Relaxed structures from a DFT study of a Ga vacancy near the interface of SiO2 on GaN(1-100)

They can include metastable forms and reference structures, such as a clean host or a free molecule. Learned potentials proposed many of the starting structures, and made any amorphous part.

A periodic cell (Ga79H4N80O70Si35, charge +4, net moment 1 μB), relaxed in r2SCAN:
268
Lattice="12.7344 0 0 0 10.3688 0 -0.7418 0.9081 25.2844" pbc="T T T"
Ga 10.515 2.746 0.265
Ga 1.833 2.948 0.328
N 10.869 4.635 0.36
N 10.652 9.786 0.528
N 1.612 10.013 0.516
N 1.427 4.782 0.574
N 4.575 4.877 0.619
Ga 10.919 7.952 0.594
Ga 1.376 8.121 0.56
Ga 7.753 8.057 0.646
N 7.705 4.618 0.688
Ga 4.683 2.937 0.821
Ga 4.544 8.116 0.763
N 7.69 10.024 0.848
N 4.635 10.065 0.772
Ga 7.706 2.718 0.971
Ga 12.467 5.38 1.381
Ga 9.315 5.38 1.523
N 12.544 7.324 1.543
Ga 2.97 0.289 1.63
N 2.996 2.273 1.649
Ga 6.177 5.482 1.629
Ga 2.992 5.554 1.574
N 9.334 7.295 1.618
Ga 9.38 0.179 1.654
N 9.438 2.149 1.721
N 6.162 7.415 1.658
N 2.916 7.463 1.662
Ga 6.154 0.261 1.789
N 6.126 2.207 1.858
N 12.537 0.371 2.292
N 12.51 4.753 3.314
N 12.634 10.034 3.263
N 2.975 4.844 3.413
N 9.348 4.785 3.41
Ga 12.531 7.85 3.354
Ga 9.342 7.962 3.431
Ga 2.996 2.905 3.466
Ga 9.365 2.855 3.493
N 6.156 4.825 3.48
Ga 2.957 8.049 3.476
Ga 6.163 8.012 3.497
N 9.357 9.933 3.503
N 2.979 10.016 3.483
Ga 6.161 2.88 3.617
N 6.154 9.962 3.583
Ga 12.531 2.888 3.692
Ga 1.387 5.45 4.334
Ga 10.919 5.426 4.34
Ga 7.748 0.237 4.437
Ga 4.57 0.268 4.443
N 1.403 2.226 4.412
N 4.534 2.225 4.448
N 7.796 2.197 4.443
N 10.947 2.188 4.447
Ga 7.763 5.441 4.387
Ga 4.561 5.47 4.393
N 1.351 7.412 4.403
N 4.541 7.412 4.42
N 7.767 7.383 4.418
N 10.966 7.386 4.381
Ga 1.525 0.312 4.495
Ga 10.75 0.292 4.524
N 1.365 4.815 6.187
N 4.56 4.811 6.232
N 7.765 4.795 6.23
N 10.938 4.803 6.197
Ga 10.954 7.995 6.245
Ga 7.77 2.845 6.271
Ga 1.391 2.873 6.286
Ga 4.562 2.861 6.27
Ga 10.924 2.864 6.309
Ga 1.371 8.016 6.26
Ga 4.555 8.031 6.261
Ga 7.759 8.018 6.253
N 1.376 9.979 6.255
N 4.552 9.985 6.269
N 7.768 9.973 6.269
N 10.956 9.959 6.259
Ga 2.965 5.451 7.142
N -0.208 2.205 7.168
N 2.967 2.202 7.166
N 6.167 2.205 7.163
N 9.352 2.194 7.205
Ga 6.168 5.438 7.151
Ga 9.345 5.434 7.168
Ga 12.518 5.441 7.156
N -0.199 7.391 7.212
N 2.955 7.401 7.205
N 6.151 7.388 7.171
N 9.364 7.384 7.168
Ga -0.203 10.623 7.186
Ga 2.981 10.617 7.195
Ga 6.161 10.618 7.158
Ga 9.335 10.608 7.208
Ga -0.232 2.845 9.007
Ga 2.97 2.851 8.988
Ga 6.177 2.851 8.993
N -0.225 4.797 8.993
N 2.951 4.804 8.975
N 6.17 4.8 8.994
N 9.351 4.79 9.008
Ga 6.153 8.014 9.009
Ga 9.363 8.011 9.012
N -0.215 9.964 9.011
N 2.962 9.974 9.023
N 6.161 9.967 8.985
N 9.354 9.969 9.022
Ga 9.338 2.843 9.05
Ga -0.196 8.01 9.073
Ga 2.956 8.023 9.067
N 1.374 2.176 9.874
N 4.573 2.187 9.88
Ga 4.562 5.447 9.873
Ga 1.363 5.457 9.909
N 7.755 7.363 9.892
Ga 1.358 10.588 9.915
Ga 4.589 10.602 9.879
Ga 7.74 10.63 9.904
Ga 10.938 10.612 9.949
N 7.738 2.215 9.97
N 10.933 2.2 9.961
Ga 7.763 5.411 9.953
Ga 10.925 5.414 9.971
N 4.551 7.398 9.991
N 10.946 7.368 9.973
N 1.394 7.404 10.089
Ga 1.341 2.886 11.644
Ga 4.594 2.876 11.667
N 1.345 4.829 11.721
N 4.561 4.816 11.681
Ga 7.76 8.029 11.685
N 7.715 9.979 11.699
Ga 7.722 2.848 11.833
Ga 10.931 2.85 11.803
N 7.775 4.787 11.818
N 10.903 4.794 11.819
Ga 10.936 7.992 11.804
N 1.386 9.914 11.807
N 4.562 9.947 11.752
N 10.953 9.945 11.765
Ga 4.583 7.994 11.851
Ga 1.375 7.968 12.016
Ga 2.977 10.72 12.349
N 2.956 2.224 12.522
N -0.162 2.136 12.623
Ga 2.968 5.37 12.638
Ga 9.322 10.589 12.626
N 6.09 2.164 12.738
N 9.334 2.151 12.665
Ga 6.148 5.381 12.686
N 6.221 7.344 12.682
N 9.303 7.425 12.688
Ga -0.229 10.55 12.749
Ga 6.174 10.583 12.71
Ga -0.233 5.351 12.79
Ga 9.338 5.443 12.834
N -0.253 7.308 12.931
N 3.076 7.346 13.095
H 9.361 2.426 13.651
Si 2.893 2.84 14.194
O 2.877 4.421 14.155
O 5.895 4.429 14.214
O 6.039 9.592 14.231
O 9.131 9.791 14.218
Si 0.039 2.724 14.269
O -0.14 4.31 14.279
Si 6.35 8.024 14.315
Si 9.203 8.197 14.297
O -0.082 9.583 14.3
Si 5.745 2.844 14.357
Si 12.166 8.066 14.549
O 9.492 5.023 14.586
O 1.523 2.207 14.769
O 4.262 2.284 14.817
Si 3.548 7.404 14.823
O 7.802 7.633 14.932
O 11.658 1.864 15.047
O 10.613 7.804 14.958
O 5.132 7.256 15.074
O 6.672 2.155 15.434
H 2.594 9.502 15.538
O 3.44 9.015 15.575
O 2.784 6.437 15.828
O 0.168 7.365 15.791
Si 9.386 4.681 16.161
O 7.916 4.127 16.501
Si 11.371 2.241 16.602
O 10.393 3.49 16.573
Si 7.301 2.686 16.83
O 8.278 1.452 17.092
O 0.056 2.672 17.235
O 9.68 5.859 17.214
O 10.794 0.98 17.416
Si 0.082 7.596 17.416
Si 3.899 9.213 17.393
Si 2.775 6.395 17.479
O 0.389 9.186 17.564
O 2.745 10.309 17.578
O 3.688 7.702 17.842
O 1.265 6.633 17.974
O 5.289 9.689 18.014
O 6.329 2.922 18.075
Si 9.358 1.021 18.176
O 3.429 5.097 18.15
O 11.476 7.307 18.231
Si 1.403 10.013 18.496
Si 10.118 6.509 18.621
O 9.006 9.956 18.74
Si 0.423 2.526 18.806
O 0.835 0.993 19.1
O 1.624 3.508 19.107
O 8.9 7.444 19.109
O 9.383 2.17 19.316
O 4.137 2.763 19.308
Si 3.111 4 19.331
Si 5.727 2.551 19.517
O 1.89 9.011 19.628
Si 5.658 9.854 19.65
O 11.906 2.936 19.709
Si 8.554 8.846 19.806
O 6.055 1.021 19.883
O 10.435 5.551 19.908
O 6.941 8.95 20.041
Si 10.58 2.342 20.4
O 4.322 9.529 20.52
O 6.324 3.442 20.733
O 3.197 4.621 20.81
O 3.284 7.186 20.809
Si 2.923 8.741 20.826
O 10.93 0.858 20.907
O 8.161 5.303 21.15
O 5.495 5.879 21.218
O 9.448 9.033 21.155
Si 9.757 5.021 21.286
O 10.067 3.44 21.465
Si 6.673 4.802 21.522
Si 3.892 5.884 21.493
O 12.078 8.915 21.733
Si 10.735 9.849 21.731
O 2.068 9.077 22.136
O 10.345 5.705 22.677
Si 0.579 9.217 22.771
O 3.48 5.836 23.078
O 0.327 10.805 23.088
O 6.66 4.687 23.156
O 10.522 10.332 23.25
O 2.666 1.014 23.718
O 8.187 11.111 23.659
O 5.452 11.216 23.831
O 8.27 6.602 23.932
Si 9.876 6.45 24.03
O 5.634 6.859 24.14
O 0.544 8.361 24.149
Si 9.728 0.931 24.223
Si 1.11 1.235 24.217
Si 6.885 5.865 24.224
O 10.184 2.512 24.279
O 0.701 2.821 24.262
Si 4.038 6.665 24.333
Si 4.038 1.384 24.444
O 10.498 7.857 24.373
H 7.093 8.748 24.428
Si 6.903 1.235 24.479
O 4.079 2.988 24.548
O 3.463 8.136 24.503
O 7.132 2.805 24.682
H 0.671 6.157 24.938

A periodic cell (Ga79H4N80O70Si35, net moment 1 μB), relaxed in r2SCAN:
268
Lattice="12.7344 0 0 0 10.3688 0 -0.7418 0.9081 25.2844" pbc="T T T"
N 10.889 4.687 0.407
N 10.614 9.794 0.531
N 1.683 9.989 0.476
Ga 10.886 2.691 0.567
Ga 1.453 2.794 0.632
N 1.41 4.763 0.645
N 4.577 4.86 0.621
Ga 10.934 7.936 0.63
Ga 1.37 8.095 0.593
N 7.712 4.617 0.691
Ga 7.752 8.03 0.675
Ga 4.611 2.905 0.8
Ga 4.542 8.087 0.785
N 4.635 10.039 0.777
Ga 7.738 2.707 0.946
N 7.694 9.998 0.86
Ga 9.34 5.359 1.537
Ga 12.486 5.417 1.452
N 12.53 2.449 1.575
Ga 6.174 5.447 1.641
Ga 2.97 5.503 1.582
N 9.339 7.299 1.63
N 12.545 7.385 1.584
Ga 9.352 0.215 1.711
Ga 2.991 0.305 1.671
N 9.409 2.154 1.73
N 2.998 2.253 1.675
N 2.916 7.439 1.667
N 6.161 7.39 1.668
Ga 6.152 0.276 1.803
N 6.12 2.216 1.833
N 2.976 4.823 3.427
N 9.346 4.775 3.418
N 12.508 4.803 3.357
Ga 12.53 7.96 3.42
Ga 9.371 2.829 3.517
Ga 12.519 2.838 3.462
Ga 2.978 2.873 3.491
N 6.154 4.814 3.486
Ga 2.944 8.037 3.491
Ga 6.16 8.009 3.507
Ga 9.35 7.97 3.457
N 9.343 9.932 3.521
N 2.979 9.998 3.487
Ga 6.154 2.864 3.603
N 6.15 9.959 3.586
N 12.53 9.882 3.708
Ga 1.366 5.432 4.343
Ga 7.761 0.233 4.446
Ga 10.903 0.246 4.425
Ga 1.417 0.279 4.41
Ga 4.553 0.258 4.448
N 1.374 2.22 4.389
N 7.777 2.193 4.449
N 10.959 2.19 4.422
Ga 7.767 5.431 4.387
Ga 10.936 5.418 4.351
Ga 4.551 5.456 4.395
N 1.367 7.378 4.418
N 4.543 7.401 4.42
N 7.76 7.375 4.419
N 10.948 7.361 4.397
N 4.541 2.213 4.455
Ga 1.369 2.845 6.234
N 1.366 4.797 6.197
N 4.559 4.804 6.235
N 7.761 4.792 6.231
N 10.936 4.789 6.206
Ga 10.952 8.009 6.238
N 1.382 9.979 6.242
Ga 7.766 2.838 6.271
Ga 10.938 2.837 6.253
Ga 4.555 2.851 6.271
Ga 1.374 8.021 6.253
Ga 4.548 8.025 6.263
Ga 7.756 8.015 6.256
N 4.549 9.976 6.269
N 7.755 9.967 6.274
N 10.936 9.965 6.257
Ga 2.955 5.439 7.141
Ga 12.518 5.432 7.15
N 2.957 2.201 7.152
N 6.162 2.201 7.166
N 9.352 2.196 7.19
N 12.521 2.195 7.16
Ga 6.164 5.434 7.151
Ga 9.353 5.425 7.157
N -0.199 7.384 7.205
N 2.956 7.391 7.204
N 6.147 7.384 7.169
N 9.361 7.376 7.161
Ga -0.206 10.608 7.168
Ga 2.964 10.617 7.179
Ga 6.15 10.613 7.165
Ga 9.346 10.61 7.177
Ga -0.225 2.838 8.988
Ga 2.961 2.842 8.975
Ga 6.165 2.844 8.995
Ga 9.34 2.838 9.029
N -0.222 4.795 8.992
N 2.953 4.799 8.974
N 6.168 4.797 8.992
N 9.351 4.787 9
Ga 6.141 8.019 9.009
Ga 9.367 8.017 8.993
N -0.206 9.967 8.999
N 2.958 9.972 9.002
N 6.143 9.969 8.988
N 9.347 9.972 9.003
Ga -0.181 8.019 9.062
Ga 2.956 8.027 9.062
N 1.369 2.178 9.863
N 4.565 2.187 9.869
N 10.931 2.201 9.945
Ga 4.557 5.443 9.879
Ga 7.765 5.408 9.939
Ga 1.368 5.457 9.912
N 7.761 7.361 9.865
Ga 1.378 10.582 9.945
Ga 4.552 10.596 9.919
Ga 7.732 10.626 9.886
Ga 10.943 10.61 9.918
N 7.738 2.213 9.958
Ga 10.928 5.414 9.954
N 4.549 7.393 9.985
N 10.951 7.368 9.954
N 1.399 7.401 10.083
Ga 1.375 2.87 11.64
Ga 4.55 2.847 11.668
N 1.357 4.833 11.72
N 4.559 4.804 11.682
Ga 7.77 8.034 11.651
N 4.529 9.959 11.737
N 7.718 9.98 11.683
N 10.945 9.953 11.733
Ga 7.71 2.835 11.821
Ga 10.938 2.849 11.784
N 7.783 4.777 11.799
N 10.905 4.796 11.804
Ga 10.955 8.004 11.779
N 1.383 9.932 11.767
Ga 4.571 8.024 11.853
Ga 1.409 8.012 12.023
N 2.947 2.227 12.522
N -0.166 2.146 12.613
N 9.335 2.148 12.649
N 6.247 7.334 12.617
Ga 9.323 10.583 12.604
N 6.086 2.14 12.724
Ga 2.98 5.414 12.658
Ga 6.144 5.379 12.658
N 9.318 7.42 12.655
Ga -0.206 10.545 12.702
Ga 6.131 10.546 12.678
Ga 2.958 10.615 12.728
Ga -0.217 5.368 12.756
Ga 9.34 5.438 12.812
N -0.245 7.321 12.914
N 3.097 7.367 13.115
H 9.364 2.424 13.634
Si 0.031 2.757 14.247
Si 2.89 2.863 14.166
O 5.989 4.409 14.188
O 2.878 4.45 14.16
O 6.092 9.536 14.2
O 9.161 9.772 14.2
H 2.881 10.282 14.204
Si 5.753 2.837 14.331
O -0.196 4.339 14.259
Si 6.37 7.963 14.266
Si 9.216 8.177 14.264
O -0.228 9.612 14.278
Si 12.149 8.072 14.523
O 9.467 5.017 14.583
O 1.503 2.296 14.783
O 4.268 2.355 14.825
Si 3.628 7.475 14.899
O 7.828 7.593 14.898
O 10.603 7.747 14.949
O 11.644 1.914 15.048
O 5.208 7.072 14.954
O 6.669 2.139 15.426
O 3.681 8.915 15.687
O 0.165 7.378 15.765
O 2.849 6.442 15.862
Si 9.361 4.697 16.157
O 7.899 4.124 16.508
Si 11.372 2.283 16.596
O 10.382 3.526 16.602
Si 7.28 2.682 16.815
O 8.271 1.462 17.104
O 0.045 2.717 17.246
O 9.623 5.87 17.234
Si 3.893 9.171 17.293
O 10.793 1.021 17.419
Si 0.094 7.592 17.386
Si 2.782 6.418 17.496
O 0.396 9.172 17.573
O 2.792 10.304 17.658
O 1.24 6.592 17.951
O 3.624 7.718 17.976
O 5.285 9.635 18.003
O 6.316 2.917 18.071
Si 9.362 1.056 18.182
O 3.42 5.102 18.178
O 11.474 7.297 18.196
Si 1.432 9.999 18.485
Si 10.115 6.528 18.62
Si 0.427 2.516 18.804
O 9.018 9.998 18.772
O 0.811 0.979 19.07
O 1.628 3.487 19.133
O 8.921 7.487 19.127
O 9.386 2.214 19.317
O 4.138 2.775 19.332
Si 3.107 4.008 19.344
Si 5.723 2.541 19.516
Si 5.622 9.833 19.608
O 11.921 2.945 19.723
O 1.816 9.016 19.682
Si 8.547 8.882 19.825
O 6.028 1.005 19.868
O 10.431 5.583 19.923
O 6.935 8.966 20.042
Si 10.583 2.372 20.403
O 4.306 9.519 20.521
O 6.344 3.429 20.728
O 3.182 4.617 20.83
O 3.27 7.181 20.836
Si 2.902 8.737 20.823
O 10.911 0.882 20.903
O 8.161 5.307 21.15
O 5.487 5.857 21.208
O 9.429 9.076 21.185
Si 9.762 5.054 21.313
O 10.08 3.469 21.472
Si 6.675 4.793 21.529
Si 3.885 5.88 21.508
O 12.062 8.954 21.754
Si 10.724 9.888 21.755
O 2.066 9.068 22.155
O 10.351 5.736 22.697
Si 0.58 9.255 22.78
O 3.487 5.824 23.089
O 0.349 10.856 23.061
O 6.667 4.682 23.154
O 10.53 10.415 23.261
O 2.697 0.967 23.691
O 8.175 11.094 23.678
O 5.445 11.121 23.835
O 8.273 6.585 23.924
Si 9.879 6.445 24.087
O 5.636 6.838 24.128
Si 9.703 1.01 24.218
Si 1.16 1.285 24.181
Si 6.893 5.852 24.24
O 0.518 8.41 24.155
O 0.808 2.844 24.325
Si 4.052 1.345 24.448
O 10.102 2.565 24.352
Si 4.042 6.645 24.355
O 10.453 7.898 24.362
Si 6.874 1.2 24.495
O 4.107 2.941 24.538
O 3.476 8.123 24.507
H 7.093 8.727 24.454
O 7 2.769 24.661
H 0.694 6.04 24.973

A periodic cell (Ga79H4N80O70Si35, charge +4, net moment 1 μB), relaxed in r2SCAN:
268
Lattice="12.7344 0 0 0 10.3688 0 -0.7418 0.9081 25.2844" pbc="T T T"
Ga 10.538 2.778 0.288
Ga 1.764 2.936 0.359
N 10.869 4.669 0.37
N 10.694 9.834 0.538
N 1.656 10.021 0.456
N 1.409 4.79 0.583
N 4.571 4.882 0.61
Ga 10.923 7.988 0.609
Ga 1.388 8.138 0.552
N 7.707 4.634 0.686
Ga 7.754 8.065 0.651
Ga 4.673 2.939 0.803
Ga 4.549 8.118 0.761
N 4.649 10.068 0.76
N 7.705 10.031 0.853
Ga 7.704 2.73 0.959
Ga 12.462 5.41 1.387
Ga 9.313 5.396 1.527
Ga 2.988 0.297 1.61
N 12.626 1.867 1.624
N 3 2.277 1.635
Ga 6.173 5.485 1.625
Ga 2.988 5.553 1.566
N 9.342 7.315 1.621
N 12.55 7.377 1.567
Ga 9.388 0.198 1.661
N 12.646 0.74 1.742
N 9.427 2.167 1.714
N 6.164 7.419 1.658
N 2.915 7.467 1.657
Ga 6.162 0.273 1.786
N 6.122 2.218 1.848
N 12.505 4.804 3.326
N 2.972 4.839 3.408
N 9.344 4.787 3.409
Ga 12.528 7.772 3.406
Ga 9.338 7.981 3.434
Ga 9.365 2.847 3.494
Ga 2.99 2.894 3.456
N 6.152 4.829 3.476
Ga 6.161 8.02 3.496
Ga 2.954 8.056 3.469
N 9.385 9.946 3.507
N 2.939 10.023 3.467
Ga 6.157 2.881 3.609
N 6.152 9.972 3.581
Ga 12.518 2.938 3.677
Ga 1.395 5.44 4.344
Ga 7.765 0.244 4.436
Ga 4.554 0.272 4.437
N 1.379 2.222 4.392
N 4.528 2.226 4.441
N 7.791 2.202 4.44
N 10.958 2.183 4.429
Ga 7.758 5.445 4.385
Ga 10.902 5.423 4.355
Ga 4.557 5.473 4.388
N 1.365 7.409 4.419
N 4.535 7.418 4.415
N 7.765 7.389 4.415
N 10.949 7.385 4.401
Ga 10.88 0.247 4.478
Ga 1.446 0.289 4.464
N 1.362 4.806 6.189
N 4.556 4.814 6.228
N 7.761 4.798 6.227
N 10.933 4.794 6.201
Ga 7.766 2.848 6.267
Ga 10.921 2.846 6.296
Ga 1.383 2.859 6.275
Ga 4.557 2.863 6.264
Ga 1.369 8.022 6.274
Ga 4.551 8.032 6.258
Ga 7.755 8.02 6.253
Ga 10.948 8.007 6.263
N 1.37 9.981 6.253
N 4.545 9.986 6.26
N 7.763 9.974 6.265
N 10.946 9.963 6.269
Ga 2.962 5.448 7.142
Ga 6.164 5.439 7.149
Ga 6.156 10.62 7.149
N 2.962 2.204 7.16
N 6.161 2.207 7.158
N 9.346 2.197 7.2
N 12.522 2.201 7.167
Ga 9.34 5.432 7.169
Ga 12.513 5.436 7.157
N -0.202 7.386 7.215
N 2.954 7.4 7.207
N 6.146 7.39 7.168
N 9.357 7.382 7.171
Ga -0.212 10.618 7.189
Ga 2.977 10.622 7.186
Ga 9.333 10.612 7.196
Ga -0.236 2.844 9.004
Ga 9.334 2.842 9.046
Ga 2.966 2.851 8.984
Ga 6.173 2.852 8.989
N -0.228 4.797 8.994
N 2.949 4.804 8.974
N 6.167 4.801 8.992
N 9.346 4.79 9.009
Ga 6.149 8.016 9.007
Ga 9.357 8.014 9.012
N -0.218 9.961 9.015
N 2.958 9.976 9.016
N 6.156 9.969 8.978
N 9.349 9.972 9.017
Ga -0.199 8.009 9.076
Ga 2.954 8.024 9.067
N 1.37 2.177 9.872
N 4.569 2.188 9.877
Ga 4.56 5.448 9.872
Ga 1.361 5.457 9.909
N 7.75 7.364 9.892
Ga 1.355 10.589 9.913
Ga 4.585 10.604 9.874
Ga 7.736 10.631 9.898
Ga 10.933 10.612 9.945
N 7.733 2.217 9.967
N 10.929 2.2 9.958
Ga 7.759 5.412 9.953
Ga 10.921 5.414 9.97
N 4.549 7.399 9.99
N 10.941 7.368 9.973
N 1.393 7.404 10.089
Ga 1.337 2.887 11.642
Ga 4.592 2.877 11.665
N 1.342 4.83 11.721
N 4.558 4.817 11.681
Ga 7.756 8.031 11.684
N 4.56 9.948 11.748
N 7.712 9.98 11.694
Ga 7.719 2.849 11.83
Ga 10.928 2.851 11.801
N 7.773 4.789 11.819
N 10.9 4.795 11.819
Ga 4.581 7.996 11.849
Ga 10.932 7.993 11.803
N 1.385 9.915 11.805
N 10.95 9.946 11.762
Ga 1.373 7.969 12.015
Ga 2.975 10.722 12.347
N 2.953 2.225 12.52
N -0.166 2.137 12.621
Ga 2.966 5.371 12.638
Ga 9.318 10.591 12.622
N 6.088 2.165 12.738
N 9.331 2.152 12.663
Ga 6.146 5.382 12.687
N 6.218 7.346 12.682
N 9.3 7.428 12.687
Ga -0.232 10.551 12.745
Ga 6.171 10.585 12.706
Ga -0.236 5.353 12.788
Ga 9.336 5.446 12.835
N -0.256 7.311 12.93
N 3.075 7.348 13.094
H 9.357 2.425 13.649
Si 2.89 2.841 14.192
O 2.875 4.421 14.155
O 5.892 4.43 14.214
O 6.037 9.594 14.227
O 9.126 9.795 14.214
Si 0.036 2.726 14.268
O -0.139 4.312 14.277
Si 6.349 8.027 14.313
Si 9.201 8.2 14.296
O -0.083 9.587 14.298
Si 5.742 2.844 14.359
Si 12.164 8.069 14.547
O 9.5 5.042 14.591
O 1.519 2.206 14.767
O 4.259 2.283 14.816
Si 3.548 7.408 14.822
O 7.8 7.637 14.932
O 11.653 1.872 15.05
O 10.611 7.811 14.958
O 5.131 7.259 15.074
O 6.666 2.158 15.441
H 2.596 9.508 15.538
O 3.441 9.02 15.574
O 2.785 6.441 15.828
O 0.168 7.368 15.787
Si 9.388 4.696 16.165
O 7.917 4.135 16.488
Si 11.373 2.256 16.604
O 10.399 3.509 16.578
Si 7.305 2.696 16.829
O 8.287 1.466 17.093
O 0.06 2.687 17.231
O 9.668 5.87 17.227
O 10.799 0.998 17.426
Si 0.087 7.602 17.412
Si 3.904 9.22 17.391
Si 2.778 6.401 17.479
O 0.398 9.192 17.556
O 2.751 10.319 17.577
O 3.689 7.71 17.84
O 1.268 6.639 17.973
O 5.293 9.695 18.015
O 6.345 2.937 18.083
O 3.436 5.105 18.15
Si 9.362 1.042 18.185
O 11.481 7.316 18.226
Si 1.406 10.022 18.491
Si 10.122 6.525 18.628
Si 0.429 2.536 18.801
O 9.008 9.981 18.758
O 0.834 1.001 19.092
O 1.634 3.512 19.102
O 8.914 7.468 19.123
O 9.388 2.197 19.32
O 4.148 2.77 19.304
Si 3.121 4.004 19.328
Si 5.737 2.56 19.521
O 1.89 9.023 19.627
O 11.916 2.952 19.708
Si 5.66 9.861 19.651
Si 8.558 8.867 19.82
O 6.059 1.028 19.884
O 10.445 5.572 19.918
O 6.943 8.959 20.047
Si 10.588 2.363 20.401
O 4.323 9.535 20.52
O 6.332 3.446 20.741
O 3.207 4.62 20.809
O 3.299 7.183 20.777
Si 2.928 8.736 20.817
O 10.933 0.876 20.904
O 8.17 5.312 21.153
O 5.504 5.884 21.216
O 9.443 9.062 21.176
Si 9.767 5.041 21.296
O 10.085 3.461 21.473
Si 6.683 4.81 21.526
Si 3.9 5.889 21.483
O 12.073 8.924 21.73
Si 10.741 9.872 21.736
O 2.072 9.038 22.135
O 10.349 5.732 22.688
Si 0.583 9.216 22.76
O 0.368 10.817 23.042
O 3.481 5.853 23.066
O 6.672 4.702 23.16
O 10.557 10.37 23.257
O 2.715 1.011 23.67
O 8.213 11.114 23.671
O 5.481 11.202 23.827
O 8.271 6.629 23.934
Si 9.876 6.481 24.04
O 5.633 6.871 24.135
O 0.529 8.374 24.146
Si 9.75 0.964 24.226
Si 1.164 1.246 24.162
O 0.76 2.828 24.238
Si 6.888 5.885 24.224
O 10.188 2.547 24.286
Si 4.037 6.674 24.327
Si 4.069 1.383 24.427
O 10.498 7.888 24.392
H 7.095 8.758 24.433
Si 6.922 1.237 24.482
O 4.112 2.985 24.537
O 3.46 8.144 24.501
O 7.134 2.809 24.674
H 0.663 6.153 24.942
